{"compound": "orthorhombic ordered Ga₀.₈Al₀.₂As", "space_group": "#44", "system": "+0.75% uniaxial deformation along [010]", "method": "SevenNet-0 (machine-learned potential)", "cell volume per atom [A^3/atom]": 24}
{"compound": "tetragonal Ti₂ZrBa₃O₉", "space_group": "#99", "system": "under an applied pressure of 5 GPa", "method": "vdW-DF2", "remark": "doubtful", "harmonic average of the effective mass of holes over crystal directions [m_0]": 1.237}